Calculated properties

rev-vdW-DF2 run on WMo3Se8 (space group Pmm2, #25) finished: unit-cell edge length a = 3.303 Å, b = 13.04 Å, c = 5.721 Å, ρ = 7.438 g/cm3, ⟨d_NN⟩ = 2.541 Å, mean interatomic distance between molybdenum and its 6 nearest neighbouring atoms = 2.541 Å
PBE run on WMo6C7 (space group P-6m2, #187) (remark: doubtful: it includes the strain energy of another functional's geometry) finished: ΔE_f = -0.2 eV atom⁻¹